{"compound": "orthorhombic Ca6PdSb2Au3", "space_group": "Immm", "method": "AM05", "remark": "doubtful: it includes the strain energy of another functional's geometry", "mixing enthalpy with respect to Fm-3m Ca2PdAu and Fm-3m Ca2SbAu [meV/atom]": 12.70}